Simulation summary

- (100)-oriented Co5Ru surface [C2/m], 12.2 Å thick: r²SCAN magnetic moment per atom 1.63 μ_B/atom
- Al2CuIr, (110)-oriented slab, approximately 8 Å thick, with Ti on the outermost Al sites: GGA-PBE magnetic moment per atom 0.00 μ_B/atom
- NiGa2S4 (nickel gallium sulfide) [P-3m1], two-dimensional crystal, 2 ML: LDA (VWN)+U (remark: not the ground state) magnetic moment per atom 0.29 μ_B/atom
- (111)-oriented L12 GaFe3 surface, 6.3 Å thick: DFT-LDA magnetic moment per atom 1.41 μ_B/atom
- Mn2SeTe [P4mm], two-dimensional crystal, 3 ML: rev-vdW-DF2 magnetic moment per atom 0.71 μ_B/atom
- AlTiPr2O6 [R-3]: GGA-PBE magnetic moment per atom 0.50 μ_B/atom
- (110)-oriented CoMnV2 surface [P4/mmm], 8.1 Å thick: GGA-PBEsol magnetic moment per atom 0.11 μ_B/atom
- LaCo3Ni2 [Cmmm]: r²SCAN magnetic moment per atom 0.85 μ_B/atom
- GeCrTe3, sheet: GGA-PBE magnetic moment per atom 0.60 μ_B/atom
- CoCdC2O6 [R-3]: PBEsol+U magnetic moment per atom 0.30 μ_B/atom
- (110)-oriented HfTiCrN3 surface [I4mm], 8.6 Å thick: DFT-LDA magnetic moment per atom 0.43 μ_B/atom
- Li6MnCl8 [Fm-3m]: GGA-PBE magnetic moment per atom 0.33 μ_B/atom